[ωB97M(2)//PBE0-D3(BJ)] gas-phase reaction SnMe3 → SnMe2 + Me: BDE_298 = 169.5 kJ/mol
[rev-vdW-DF2//r²SCAN+rVV10] 4H-SiC(000-1) with all other sites capped by H, reaction SiHCl3(g) → SiCl3* + H* (dissociative adsorption) at two neighbouring top atoms (bare C and bare C), slab model with a 0.98 nm² lateral cell (remark: not checked against measurements): precursor-state adsorption energy before reaction (negative = bound) = -0.41 eV, energy of the product relative to the separated reactants = -4.41 eV
[transition-state theory on r²SCAN+rVV10] a-Si3N4 with an areal density of 4.3 per nm² for NH2 and 4.3 per nm² for NH, CF3C2H4SH adsorbed, A = 1.16 nm², P = 10 Pa (remark: not checked against measurements; one patch of a glass that a learned potential made; the slab has a lower form): log10 of the equilibrium fractional coverage by the intact molecule at 250 °C, ignoring reactions = -6.6
[ωB97M-V/SMD//B3LYP-D4 with no outer waters] aqueous conversion of [Ru(C3H5O3)(H2O)4]²⁺ (octahedral, doublet, ligand bound by 1 alcohol OH and 1 carboxyl O, protonated at coordinated alcohol O) to [Ru(C3H5O3)(H2O)5]²⁺ (octahedral, doublet, ligand bound by 1 alcohol O, protonated at carboxyl O), balanced by liquid water; ligand, in any protonation state: L-lactate (remark: not checked against measurements): ΔG⦵ at 25 °C = 9.1 kJ/mol
[GGA-PBEsol] the hcp Ru(0001) / Zr-terminated P6/mmm Zr4Al3(10-10) junction, listed from the bottom up, matched at 14:3 surface cells, strained by up to 2.3%, close-packed rows parallel (remark: the same calculation in r2SCAN missed its lab check; an idealized interface; a lower structure may exist): Wad of the Ru/Zr4Al3 interface with Ru below = 4.72 J/m²
[harmonic transition-state theory on r²SCAN+rVV10//rev-vdW-DF2] CHNH* → HCN* + H* on the Si-terminated Mo3Si(110) surface (remark: the same calculation in rev-vdW-DF2 missed its lab check on barriers): log₁₀ of the forward rate constant kf (s⁻¹) at 200 °C = -1.1, log₁₀ of the forward rate constant kf (s⁻¹) at 300 °C = 1.5, log₁₀ of the forward rate constant kf (s⁻¹) at 400 °C = 3.3, log10 of the reverse rate coefficient in s⁻¹ per surface site at 300 °C, for unit coverages of the reacting species = 3.9
[r²SCAN-D4//PBE0-D3(BJ)] gas-phase reaction SiF3(NEt2) → SiHF3 + EtN=CHMe (remark: not checked against measurements): molar enthalpy of reaction, Δ_rH_m, at 298 K = 148.4 kJ/mol
[r2SCAN meta-GGA] H:Si0.5Ge0.5(100)-2×1 with one terminal H on each of the two atoms of every dimer, recoil ejection of H from the surface, H recoil perpendicular to and away from the surface, outermost site, 1 H–Ge surface bond, cell area 1.22 nm², 0 K (remark: not checked against measurements): unrelaxed removal energy of neutral H (all atoms fixed) = 3.17 eV
[LAK ΔSCF on r²SCAN geometries] a-In–Ga–Zn–O with cation ratio In:Ga:Zn = 3:2:1, O atom (of a hydroxyl; neighbours Ga at 1.91 Å (which has 5 O), In at 2.24 Å (6 O); H at 0.967 Å; 0.97 Å from the defect) at an O vacancy holding two H (charge +2; as one H on metal and a hydroxyl; the missing O was bonded to 2 In and 1 Zn; nearest metals In at 1.9 Å, Zn at 2.3 Å, In at 2.6 Å, Ga at 2.9 Å and Ga at 3.3 Å) (remark: a learned potential made the glass; without the cell's charged background, about 0.2 eV higher per unit of positive charge): O 1s core-level binding energy shift relative to the O average in the defect-free film = 2.10 eV
[r²SCAN ΔSCF on r²SCAN+rVV10 geometries] bare NiAl (110) substrate, Cl atom (bonded to Al and 2 Ni of the surface) of reacted GeCl4 (split into Cl3Ge (on Al and Ni) and Cl (on Al and Ni)), coverage = 1.08/nm2 (remark: its lab check passed, but had no case like this; other products may be lower): Fermi-referenced Cl 2p3/2 XPS binding energy calibrated to a single measured peak = 198.88 eV
[PBE0-D3(BJ)//ωB97X-D3(BJ)] gas-phase dissociation Mo(PMe3) → Mo + PMe3 (remark: not checked against measurements; a ground state's spin is unsure): bond dissociation energy (BDE) at 0 K = 0.50 eV
[LC-ωPBE-D3(BJ)/SMD//B3LYP-D4] the aqueous cleavage of the Si-N bond of Si(NH2)3-NHSiF3 (a cluster model of silicon nitride) by acid hydrolysis with H3O⁺, 3 further explicit waters, etchant at 1 mol/L, associative path (remark: this method missed its lab check; the change with temperature is unreliable; probably overstates the barrier, as another protonated group would leave first; ωB97M-V's Si-N barriers are far below those from measured etch rates): log10 of the pseudo-first-order Eyring rate constant per bond in s⁻¹ at 80 °C and 1 mol/L etchant = -4.4, log10 of the pseudo-first-order Eyring rate constant per bond in s⁻¹ at 160 °C and 1 mol/L etchant = -1.4
[RPBE//r²SCAN+rVV10] bare Mo(110), reaction C5H7N2* + H2 → IMe + H* at a full inhibitor layer of 1,3-dimethylimidazol-2-ylidene (bound by IMe → C5H7N2* + ½ H2; 2.6 per nm²), 1.54 nm² cell (remark: r2SCAN+rVV10 missed its lab check on layers' densities and losses): ΔEr for forming the adsorbed products from the non-interacting reactants = -0.67 eV, overall reaction energy, separated reactants to separated products = -0.21 eV, ΔE, separated reactants → separated products, annealed surface = -0.47 eV, energy required to desorb the gaseous product = 0.46 eV
[PBE0-D3(BJ)//ωB97X-D3(BJ)] SiCl⁻ + SH channel of dissociative attachment to SiCl(SH) in the gas phase (remark: not checked against measurements): reaction threshold energy from thermochemistry at 0 K = 2.33 eV
[r²SCAN on r²SCAN+rVV10 geometries] clean monoclinic HfO2(-111) surface, C atom (bonded to 3 H and N; one of 4 alike) of intact adsorbed Hf(NEtMe)4, coverage = 0.76/nm2: net Bader charge of the carbon atom in the ground state = 0.37 e, atoms-in-molecules (AIM) charge on C with the core vacancy present and its charge counted = -0.77 e, change in adsorbate Bader electron population from the ground state to the core-hole state (overestimates electron transfer) = 0.15, initial-state C 1s CLS range over like atoms (max − min) = 0.19 eV
[RPBE//rev-vdW-DF2] CH3CH(ads) on nitrogen-terminated ε-TaN(10-11) (remark: the same calculation in rev-vdW-DF2 missed its lab check): formation energy relative to CH4(g) and H2(g) = 1.33 eV